Relaxed structures from a DFT study of Si on Hf's site near the interface of amorphous HfO2 on amorphous In3GaZn2O8

They can include metastable forms and reference structures, such as a clean host or a free molecule. Learned potentials proposed many of the starting structures, and made any amorphous part.

A periodic cell (Ga10Hf39In30O160SiZn20, charge +4, net moment 2 μB), relaxed in r2SCAN:
260
Lattice="11 0 0 0 11 0 0 0 26.6804" pbc="T T T"
O 4.338 5.735 0.307
In 1.719 9.244 0.274
O 5.072 0.014 0.516
O 3.479 8.257 0.704
Ga 0.826 4.085 0.75
O 10.483 5.382 0.889
In 9.625 1.826 0.958
Zn 5.026 1.888 1.079
O 0.394 7.771 1.119
O 7 5.31 1.415
Zn 6.9 7.396 1.439
O 7.423 9.632 1.472
O 8.84 7.333 1.551
In 9.624 9.373 1.79
O 0.565 2.607 1.913
O 0.691 10.204 1.91
In 1.865 0.95 1.991
O 1.925 5.059 1.984
In 4.83 9.507 1.958
In 3.649 6.502 2.095
Zn 7.187 0.428 2.181
In 8.875 5.256 2.341
O 3.553 2.159 2.418
Zn 5.915 4.124 2.437
Ga 0.725 6.46 2.423
O 9.194 0.39 2.472
O 6.413 2.274 2.497
O 9.125 3.192 2.783
O 5.38 7.612 2.754
O 3.116 10.412 2.941
Zn 3.013 3.802 3.284
O 2.114 7.347 3.296
O 4.593 5.021 3.464
O 5.789 10.719 3.508
O 10.477 5.931 3.664
In 1.528 9.252 3.724
Zn 4.237 0.862 3.826
O 10.242 9.08 3.897
Zn 7.713 2.406 3.961
In 10.984 3.361 3.984
O 0.67 1.255 4.261
O 7.866 5.616 4.261
In 9.918 0.117 4.512
In 5.744 6.572 4.656
In 9.219 7.379 4.694
O 1.841 3.948 4.781
O 7.251 8.072 4.945
O 7.986 0.696 4.964
In 6.62 9.948 5.306
O 3.478 1.356 5.481
O 7.048 3.097 5.706
O 9.793 3.63 5.66
O 3.83 6.922 5.691
Ga 8.125 4.627 5.844
O 1.842 9.335 5.783
In 1.52 1.119 6.226
In 2.6 5.272 6.182
O 4.733 9.728 6.334
O 6.262 5.462 6.383
O 10.625 0.038 6.531
Ga 3.346 8.482 6.541
O 9.905 7.91 6.58
Ga 4.254 0.436 6.882
Zn 5.514 3.607 6.866
In 7.645 1.427 6.976
Zn 0.298 9.176 6.983
O 7.413 10.369 7.219
O 5.556 1.623 7.407
O 3.846 4.255 7.49
O 8.798 5.295 7.456
O 1.043 5.469 7.506
In 10.561 3.951 7.694
O 2.75 0.315 7.92
O 0.836 2.229 7.942
Ga 9.161 7.02 7.966
O 9.064 2.329 8.137
Zn 6.351 6.059 8.187
O 2.832 8.091 8.284
In 10.315 0.586 8.582
O 6.31 4.109 8.844
O 7.537 7.523 8.773
O 0.496 9.769 8.876
Zn 1.472 6.701 8.978
In 7.026 9.638 9.09
Zn 2.156 1.903 9.319
O 10.434 6.983 9.31
Zn 5.402 1.314 9.4
In 2.646 9.8 9.529
In 4.276 4.489 9.575
O 5.008 10.382 9.626
O 9.043 10.023 9.743
O 7.26 1.254 9.755
In 7.976 3.361 9.818
O 10.009 4.241 9.846
O 5.231 6.457 9.836
O 3.973 2.459 9.874
Ga 10.514 8.779 10.229
O 2.601 5.633 10.3
O 10.402 1.183 10.569
O 1.337 8.036 10.735
O 2.31 0.462 10.753
Ga 9.785 5.87 10.858
In 6.981 7.043 10.988
In 3.708 7.215 11.124
O 6.721 9.109 11.22
In 8.485 0.536 11.255
O 1.644 2.947 11.299
O 7.976 5.242 11.295
O 9.17 7.633 11.303
In 10.582 3.022 11.598
O 3.579 9.181 11.632
Ga 5.194 10.127 11.579
Zn 0.739 0.375 11.824
In 3.579 1.934 11.898
O 8.482 2.668 11.873
O 4.034 4.079 12.13
O 10.782 9.694 12.136
In 1.984 4.78 12.21
O 5.47 0.918 12.269
O 10.755 5.142 12.338
O 5.395 6.786 12.553
In 1.252 8.277 12.806
Zn 8.018 4.154 13.019
In 9.096 8.734 13.041
O 8.184 10.713 13.141
O 10.829 1.565 13.24
Ga 5.005 5.126 13.239
O 2.587 6.604 13.206
O 2.696 0.988 13.575
O 5.288 9.876 13.681
O 6.353 4.082 13.886
O 10.651 7.384 13.899
Zn 5.88 8.048 13.996
O 1.196 3.907 14.121
O 7.731 7.715 14.123
Hf 6.374 0.514 14.209
Zn 3.426 10.275 14.241
Zn 9.704 0.528 14.423
Hf 1.312 1.938 14.647
Hf 10.918 5.516 14.615
O 2.147 8.81 14.647
O 9.048 4.484 14.896
O 4.26 5.323 14.982
O 5.147 1.945 15.198
O 8.102 0.846 15.348
Hf 3.093 7.056 15.316
O 0.412 0.153 15.44
Zn 8.561 7.071 15.644
O 4.872 7.989 15.671
Hf 5.515 3.89 15.784
O 1.524 5.937 15.905
O 5.962 10.773 16.141
O 2.535 2.223 16.235
O 10.717 2.831 16.196
O 3.168 10.615 16.207
O 6.97 5.436 16.325
Si 8.262 4.33 16.367
O 10.129 6.271 16.364
O 7.336 2.992 16.46
Hf 1.332 9.855 16.688
Hf 4.318 1.048 16.911
O 0.236 3.644 17.111
O 7.622 8.003 17.065
Hf 5.792 8.996 17.168
Hf 7.81 1.005 17.324
O 2.484 7.948 17.267
O 4.424 3.57 17.445
O 10.812 8.53 17.396
O 9.468 10.762 17.634
Hf 0.709 6.703 17.687
Hf 2.279 3.299 17.884
O 8.749 4.686 17.861
O 5.954 1.334 18.286
O 9.161 2.073 18.358
Hf 7.013 6.171 18.365
O 5.338 7.426 18.429
Hf 9.012 8.923 18.379
O 4.502 9.992 18.455
O 7.224 10.083 18.526
O 1.317 10.788 18.459
O 2 5.151 18.621
O 3.408 1.801 18.693
O 0.893 2.279 19.064
Hf 10.486 0.638 19.246
O 6.073 4.788 19.249
Hf 10.039 3.697 19.328
O 10.662 5.859 19.352
Hf 3.594 8.212 19.399
Hf 5.28 2.998 19.488
O 8.344 7.213 19.473
O 1.466 7.748 19.668
O 9.999 9.569 20.001
Hf 5.922 10.745 20.063
Hf 2.502 0.703 20.159
O 6.84 2.404 20.525
O 8.618 4.51 20.494
O 3.603 6.558 20.55
Hf 1.494 5.783 20.603
O 9.837 2.025 20.704
O 2.693 9.727 20.717
O 4.523 1.053 20.757
O 5.046 9.067 20.857
O 0.627 0.235 21.007
O 0.38 4.081 21.03
O 4.275 3.713 21.093
Hf 9.304 6.295 21.101
Hf 0.678 9.103 21.208
O 7.327 10.629 21.411
O 2.288 1.997 21.728
O 0.099 7.001 21.781
Hf 7.574 3.481 21.986
Hf 0.296 2.203 22.118
O 8.093 7.58 22.077
Hf 4.391 5.515 22.185
O 6.415 5.18 22.336
O 2.256 5.657 22.482
Hf 3.904 9.15 22.614
Hf 4.166 2.178 22.671
Hf 8.226 9.498 22.678
O 1.967 8.569 22.797
O 10.248 9.4 22.791
O 8.865 5.249 22.954
O 4.161 0.06 23.114
O 6.225 2.382 23.226
O 4.8 7.363 23.206
O 8.947 2.579 23.282
O 4.048 4.083 23.594
O 0.596 0.7 23.724
O 0.463 3.292 23.831
Hf 7.274 6.543 23.76
Hf 1.376 6.864 23.822
O 7.268 8.602 24.244
O 8.617 10.885 24.262
O 3.244 1.878 24.579
Hf 9.723 4.22 24.568
Hf 7.533 1.692 24.667
Hf 10.526 10.252 24.703
O 3.786 9.194 24.829
O 6.137 0.18 24.904
O 10.953 5.911 24.874
O 5.78 5.807 24.981
O 2.826 6.301 25.017
O 0.603 8.5 25.233
Hf 4.129 0.127 25.268
Hf 1.177 1.903 25.278
O 8.47 6.179 25.39
O 8.032 3.492 25.478
Hf 3.849 4.298 25.581
Hf 4.509 7.374 25.59
Hf 7.291 9.872 26.047
O 10.848 0.56 26.21
O 10.59 3.111 26.192
O 9.292 9.127 26.2
O 5.291 3.152 26.35
O 2.162 3.517 26.292
Zn 6.747 4.667 26.299
Hf 10.043 7.103 26.337
O 2.387 0.301 26.499
O 6.06 8.286 26.557
O 7.92 0.937 26.655

A periodic cell (Ga10Hf39In30O160SiZn20, charge +3, net moment 1 μB), relaxed in r2SCAN:
260
Lattice="11 0 0 0 11 0 0 0 26.6804" pbc="T T T"
O 4.375 5.727 0.313
In 1.732 9.229 0.277
O 5.075 0.01 0.512
Ga 0.829 4.074 0.744
O 3.495 8.25 0.706
In 9.627 1.82 0.946
O 10.491 5.371 0.908
Zn 5.031 1.874 1.086
O 0.411 7.754 1.115
O 7.015 5.291 1.404
Zn 6.899 7.375 1.419
O 8.845 7.325 1.541
O 7.426 9.646 1.461
In 9.61 9.378 1.788
O 0.566 2.596 1.909
O 0.688 10.194 1.905
In 1.87 0.939 1.971
O 1.933 5.048 1.98
In 4.849 9.502 1.952
In 3.65 6.5 2.084
Zn 7.194 0.425 2.204
O 3.55 2.149 2.424
Zn 5.906 4.123 2.417
In 8.876 5.256 2.35
Ga 0.727 6.446 2.423
O 9.204 0.401 2.48
O 6.415 2.276 2.5
O 9.128 3.195 2.797
O 5.388 7.604 2.752
O 3.115 10.4 2.932
Zn 3.014 3.796 3.287
O 2.115 7.336 3.298
O 4.593 5.019 3.462
O 5.781 10.713 3.52
O 10.474 5.94 3.672
In 1.522 9.243 3.718
Zn 4.219 0.843 3.838
O 10.229 9.084 3.893
Zn 7.708 2.406 3.965
In 10.983 3.357 3.985
O 0.663 1.266 4.276
O 7.856 5.622 4.269
In 9.914 0.121 4.52
In 5.734 6.573 4.653
In 9.211 7.387 4.697
O 1.838 3.958 4.783
O 7.978 0.702 4.976
O 7.238 8.069 4.972
In 6.601 9.95 5.316
O 3.47 1.361 5.489
O 7.041 3.105 5.716
O 9.796 3.65 5.666
O 3.825 6.934 5.698
Ga 8.129 4.629 5.844
O 1.822 9.324 5.777
In 1.508 1.148 6.24
In 2.586 5.291 6.184
O 4.712 9.743 6.343
O 6.232 5.458 6.392
O 10.616 0.05 6.539
Ga 3.329 8.495 6.548
O 9.893 7.931 6.578
Ga 4.234 0.449 6.907
Zn 5.507 3.617 6.87
In 7.621 1.428 6.994
Zn 0.292 9.19 6.999
O 7.381 10.376 7.225
O 5.531 1.649 7.422
O 8.778 5.325 7.447
O 3.838 4.265 7.487
O 1.035 5.497 7.512
In 10.55 3.977 7.706
O 2.716 0.332 7.92
O 0.822 2.259 7.946
Ga 9.122 7.059 7.96
O 9.05 2.347 8.126
Zn 6.34 6.069 8.201
O 2.802 8.115 8.286
In 10.299 0.597 8.589
O 6.293 4.109 8.832
O 7.502 7.551 8.764
O 0.469 9.779 8.891
Zn 1.439 6.739 8.994
In 6.985 9.665 9.105
O 10.384 7.013 9.309
Zn 5.375 1.349 9.443
Zn 2.104 1.949 9.369
In 2.611 9.831 9.532
In 4.268 4.494 9.592
O 4.958 10.418 9.606
O 7.243 1.254 9.74
O 9.012 10.039 9.742
In 7.967 3.372 9.8
O 9.996 4.263 9.836
O 5.224 6.453 9.842
O 3.94 2.478 9.908
O 2.593 5.657 10.275
Ga 10.474 8.806 10.271
O 10.384 1.204 10.562
O 1.272 8.021 10.746
O 2.271 0.487 10.77
Ga 9.761 5.915 10.833
In 6.958 7.072 11.024
In 3.703 7.223 11.123
O 7.958 5.268 11.234
O 6.629 9.119 11.197
In 8.479 0.554 11.261
O 1.603 2.995 11.25
O 9.13 7.669 11.342
In 10.553 3.043 11.603
O 3.509 9.194 11.582
Ga 5.12 10.156 11.573
O 8.449 2.7 11.848
Zn 0.72 0.398 11.877
In 3.506 1.96 11.958
O 4.002 4.102 12.138
O 10.752 9.709 12.142
In 1.961 4.819 12.176
O 5.396 0.932 12.259
O 10.754 5.213 12.296
O 5.348 6.801 12.557
In 1.275 8.341 12.811
Zn 7.987 4.223 12.954
In 9.081 8.751 13.128
O 8.094 10.71 13.097
O 10.772 1.552 13.208
O 2.587 6.633 13.188
Ga 4.93 5.15 13.284
O 2.541 1.077 13.618
O 5.186 9.887 13.664
O 6.362 4.202 13.887
O 10.662 7.463 13.92
Zn 5.864 8.087 13.986
O 1.159 3.979 14.075
O 7.693 7.627 14.094
Hf 6.338 0.468 14.212
Zn 3.341 10.411 14.285
Zn 9.695 0.621 14.543
Hf 10.912 5.589 14.528
O 9.046 4.605 14.706
O 2.181 8.837 14.664
Hf 1.096 2.051 14.754
O 4.247 5.314 15.031
O 5.221 1.982 15.164
Hf 3.121 7.069 15.318
O 0.417 0.088 15.442
O 8.056 0.524 15.413
Zn 8.176 6.661 15.652
O 4.887 8.007 15.679
O 10.271 2.62 15.778
Hf 5.721 3.976 15.824
O 1.446 6.085 15.823
Si 9.034 3.62 16.088
O 5.836 10.756 16.126
O 2.457 2.308 16.236
O 7.562 2.91 16.27
O 3.133 10.692 16.258
O 9.998 6.238 16.409
O 6.762 5.543 16.512
Hf 1.339 9.825 16.676
Hf 4.346 1.145 16.849
O 7.591 8.033 17.038
Hf 5.781 9.021 17.175
O 2.538 7.905 17.309
Hf 7.844 0.943 17.356
O 4.496 3.496 17.405
O 10.841 8.422 17.363
O 9.133 4.511 17.475
O 0.575 4.366 17.662
Hf 0.757 6.601 17.722
O 9.515 10.717 17.656
Hf 2.315 3.309 17.905
O 5.982 1.339 18.235
Hf 9.048 8.845 18.31
O 9.181 2.057 18.369
Hf 6.868 6.214 18.391
O 5.289 7.44 18.466
O 4.503 9.966 18.521
O 7.243 10.091 18.518
O 1.325 10.701 18.49
O 3.438 1.778 18.689
O 2.26 5.249 18.731
O 0.927 2.19 19.027
Hf 10.506 0.593 19.256
Hf 10.206 3.685 19.263
O 6.104 4.733 19.294
O 10.697 5.911 19.444
O 8.354 7.168 19.415
Hf 3.561 8.221 19.394
Hf 5.295 2.947 19.484
O 1.477 7.74 19.7
O 10.009 9.495 19.989
Hf 2.525 0.662 20.126
Hf 5.948 10.716 20.076
O 8.689 4.478 20.402
O 6.872 2.342 20.495
O 3.622 6.585 20.616
O 4.555 1.041 20.748
O 9.895 2.015 20.701
Hf 1.529 5.805 20.691
O 2.721 9.705 20.744
O 5.095 9.062 20.903
O 0.646 0.196 21.014
O 0.507 4.034 20.979
O 4.297 3.692 21.1
Hf 9.318 6.276 21.05
Hf 0.683 9.085 21.212
O 7.371 10.627 21.413
O 2.323 1.948 21.71
O 0.111 6.968 21.847
Hf 7.638 3.451 21.913
O 8.098 7.56 22.048
Hf 0.341 2.168 22.105
Hf 4.434 5.484 22.197
O 6.457 5.151 22.308
O 2.292 5.635 22.542
Hf 3.926 9.127 22.613
Hf 4.193 2.155 22.661
Hf 8.247 9.468 22.665
O 1.984 8.548 22.807
O 10.265 9.382 22.799
O 8.902 5.221 22.91
O 4.183 0.041 23.113
O 6.259 2.365 23.182
O 4.829 7.338 23.231
O 8.97 2.558 23.256
O 4.086 4.058 23.608
O 0.615 0.68 23.723
Hf 7.3 6.52 23.736
O 0.481 3.276 23.815
Hf 1.386 6.863 23.848
O 7.295 8.578 24.239
O 8.631 10.866 24.255
Hf 9.736 4.212 24.543
Hf 7.553 1.68 24.629
O 3.252 1.858 24.572
Hf 10.535 10.241 24.702
O 3.801 9.179 24.832
O 6.148 0.174 24.898
O 10.977 5.888 24.9
O 5.81 5.787 24.972
O 2.84 6.292 25.051
O 0.612 8.489 25.239
Hf 4.141 0.113 25.262
Hf 1.188 1.895 25.269
O 8.043 3.481 25.443
O 8.498 6.155 25.361
Hf 3.859 4.295 25.587
Hf 4.539 7.36 25.574
Hf 7.306 9.873 26.046
O 10.858 0.558 26.205
O 10.599 3.11 26.182
O 9.305 9.118 26.203
O 2.174 3.502 26.295
Zn 6.763 4.64 26.288
Hf 10.048 7.091 26.345
O 5.293 3.148 26.366
O 2.394 0.287 26.497
O 7.94 0.941 26.627
O 6.071 8.283 26.55

A periodic cell (Ga10Hf39In30O160SiZn20, charge -1, net moment 1 μB), relaxed in r2SCAN:
260
Lattice="11 0 0 0 11 0 0 0 26.6804" pbc="T T T"
O 4.363 5.69 0.307
In 1.742 9.217 0.275
O 5.063 10.978 0.505
Ga 0.839 4.054 0.744
O 3.501 8.223 0.705
O 10.494 5.349 0.881
In 9.616 1.812 0.953
Zn 5.042 1.846 1.091
O 0.437 7.724 1.101
O 7.002 5.275 1.411
Zn 6.907 7.364 1.416
O 8.861 7.311 1.522
O 7.418 9.63 1.457
In 9.609 9.361 1.787
O 0.563 2.589 1.901
O 0.697 10.167 1.895
O 1.941 5.025 1.979
In 4.853 9.489 1.966
In 1.842 0.931 2.056
In 3.665 6.47 2.087
Zn 7.217 0.385 2.289
In 8.881 5.252 2.331
O 3.552 2.137 2.425
Ga 0.746 6.431 2.417
O 9.227 0.38 2.47
O 6.421 2.252 2.485
Zn 5.929 4.104 2.473
O 5.391 7.587 2.736
O 9.127 3.185 2.753
O 3.121 10.382 2.943
Zn 3.024 3.774 3.328
O 2.133 7.317 3.293
O 4.589 5.008 3.467
O 5.78 10.687 3.54
O 10.501 5.904 3.657
In 1.528 9.218 3.73
Zn 4.242 0.838 3.838
O 10.252 9.063 3.876
Zn 7.731 2.434 3.958
In 10.968 3.391 3.986
O 0.689 1.273 4.233
O 7.869 5.637 4.218
In 9.938 0.111 4.514
In 5.743 6.602 4.66
In 9.226 7.372 4.692
O 1.834 3.936 4.812
O 7.996 0.703 4.939
O 7.264 8.104 4.897
In 6.632 9.957 5.35
O 3.486 1.365 5.477
O 9.761 3.692 5.643
O 7.013 3.125 5.654
O 3.825 6.953 5.692
Ga 8.05 4.68 5.846
O 1.836 9.316 5.78
In 1.521 1.239 6.223
In 2.567 5.316 6.207
O 6.282 5.532 6.36
O 4.734 9.748 6.369
O 10.652 0.101 6.52
O 9.878 8.008 6.559
Ga 3.344 8.504 6.556
Ga 4.234 0.456 6.911
In 7.607 1.477 6.941
Zn 5.452 3.632 6.857
Zn 0.306 9.233 6.996
O 7.456 10.407 7.228
O 5.542 1.623 7.419
O 8.784 5.388 7.427
O 3.768 4.266 7.492
O 0.979 5.616 7.469
In 10.553 4.049 7.647
O 2.706 0.378 7.915
O 0.822 2.323 7.927
Ga 9.104 7.128 7.935
O 9.039 2.385 8.089
Zn 6.345 6.121 8.162
O 2.81 8.164 8.294
In 10.291 0.652 8.563
O 7.492 7.639 8.744
O 6.279 4.142 8.776
O 0.461 9.842 8.877
Zn 1.428 6.813 8.977
In 6.987 9.769 9.121
Zn 2.121 2.003 9.349
O 10.356 7.101 9.296
Zn 5.38 1.398 9.422
In 4.268 4.545 9.531
In 2.595 9.87 9.54
O 4.934 10.464 9.615
O 7.246 1.257 9.72
In 7.968 3.436 9.726
O 10.016 4.316 9.758
O 5.247 6.505 9.824
O 9.019 10.092 9.775
O 3.959 2.527 9.903
O 2.631 5.761 10.225
Ga 10.473 8.876 10.283
O 10.407 1.261 10.536
O 1.239 8.111 10.735
O 2.29 0.531 10.78
Ga 9.751 5.974 10.767
In 6.987 7.149 10.963
O 7.948 5.324 11.054
O 1.633 3.057 11.167
In 3.79 7.252 11.163
O 6.6 9.181 11.22
In 8.491 0.643 11.259
O 9.121 7.722 11.374
In 10.576 3.137 11.501
O 3.501 9.218 11.588
Ga 5.089 10.229 11.575
O 8.458 2.796 11.76
Zn 0.729 0.489 11.884
In 3.519 2.033 11.952
O 4.046 4.176 12.097
In 2.021 4.909 12.076
O 10.867 5.307 12.126
O 10.767 9.805 12.176
O 5.396 0.992 12.252
O 5.473 6.778 12.589
In 1.327 8.43 12.809
Zn 7.931 4.298 12.871
O 2.66 6.746 13.145
O 8.13 10.828 13.107
O 10.713 1.702 13.168
In 9.126 8.79 13.162
Ga 4.981 5.125 13.336
O 2.466 1.171 13.599
O 5.081 9.979 13.679
O 6.334 4.019 13.895
O 1.273 4.08 13.888
O 10.745 7.567 13.919
Zn 5.79 8.182 13.935
O 8.877 5.471 14.014
Hf 6.297 0.523 14.244
Hf 10.83 5.595 14.329
Zn 9.589 0.688 14.376
O 7.629 8.206 14.366
Zn 3.273 10.511 14.355
Hf 1.059 2.245 14.666
O 2.114 8.912 14.762
O 4.216 5.341 15.015
O 5.033 1.894 15.103
Hf 3.108 7.047 15.337
O 0.285 0.309 15.423
O 8.03 0.82 15.393
O 10.22 3.483 15.447
Zn 8.04 6.605 15.367
O 4.874 8.025 15.664
O 1.451 6.015 15.835
Hf 5.73 3.873 15.882
O 5.888 10.748 16.177
O 2.229 2.398 16.261
O 10.025 5.96 16.33
O 3.009 10.78 16.319
O 6.738 5.529 16.389
Hf 1.144 9.966 16.602
O 7.036 2.76 16.799
Si 9.891 4.375 16.757
Hf 4.373 1.099 16.904
O 7.715 7.865 17.05
Hf 5.91 8.883 17.162
O 10.924 8.334 17.327
Hf 7.789 1.013 17.37
O 4.398 3.371 17.4
O 2.664 7.699 17.379
O 9.62 10.627 17.589
O 0.244 4.09 17.674
Hf 0.876 6.552 17.728
O 8.779 4.479 17.933
Hf 2.193 3.265 17.989
Hf 7.115 5.992 18.302
Hf 9.092 8.784 18.27
O 5.903 1.143 18.418
O 9.278 1.946 18.387
O 5.438 7.35 18.447
O 4.564 9.822 18.477
O 7.318 10.002 18.504
O 1.293 10.682 18.485
O 3.377 1.719 18.696
O 2.254 5.154 18.779
O 0.932 2.124 19.204
O 6.039 4.728 19.239
Hf 10.502 0.489 19.276
Hf 3.664 8.093 19.32
O 8.427 7.129 19.44
Hf 5.294 2.93 19.455
Hf 10.105 3.571 19.47
O 10.731 5.836 19.484
O 1.509 7.663 19.701
O 10.044 9.431 19.982
Hf 5.947 10.644 20.031
Hf 2.518 0.616 20.15
O 6.878 2.405 20.514
O 8.657 4.48 20.556
Hf 1.551 5.731 20.657
O 3.66 6.558 20.662
O 2.751 9.636 20.701
O 4.554 0.974 20.767
O 9.849 1.91 20.791
O 5.132 8.998 20.914
O 0.663 0.118 21.053
O 4.309 3.644 21.105
O 0.459 3.983 21.088
Hf 9.344 6.281 21.08
Hf 0.729 9.014 21.192
O 7.399 10.617 21.365
O 2.329 1.9 21.745
O 0.136 6.946 21.873
Hf 7.583 3.447 21.995
Hf 0.35 2.103 22.137
O 8.099 7.549 22.064
Hf 4.43 5.451 22.201
O 6.443 5.145 22.348
O 2.295 5.588 22.54
Hf 3.944 9.08 22.578
Hf 8.251 9.468 22.645
Hf 4.196 2.101 22.654
O 1.999 8.518 22.809
O 10.264 9.355 22.794
O 8.885 5.234 22.987
O 4.191 10.985 23.114
O 6.241 2.33 23.226
O 8.952 2.55 23.304
O 4.838 7.309 23.257
O 4.075 4.01 23.607
O 0.635 0.635 23.743
O 0.478 3.221 23.84
Hf 7.297 6.524 23.763
Hf 1.386 6.827 23.825
O 7.3 8.585 24.229
O 8.634 10.861 24.238
O 3.253 1.811 24.568
Hf 9.743 4.176 24.558
Hf 7.553 1.656 24.671
Hf 10.528 10.205 24.697
O 3.786 9.142 24.837
O 6.148 0.144 24.903
O 10.973 5.863 24.888
O 5.805 5.748 24.982
O 2.837 6.253 25.038
O 0.61 8.46 25.233
Hf 4.136 0.07 25.261
Hf 1.196 1.844 25.3
O 8.479 6.179 25.402
O 8.052 3.469 25.483
Hf 3.868 4.257 25.579
Hf 4.526 7.329 25.576
Hf 7.302 9.849 26.056
O 10.844 0.522 26.204
O 10.608 3.076 26.19
O 9.303 9.102 26.194
O 5.301 3.096 26.338
O 2.179 3.474 26.289
Zn 6.752 4.617 26.308
Hf 10.059 7.075 26.339
O 2.388 0.265 26.487
O 6.079 8.242 26.523
O 7.947 0.916 26.616
